r2SCAN run on monoclinic Mn₂Pd₈Te [No. 12] finished: magnetization M = 0.0 μ_B/atom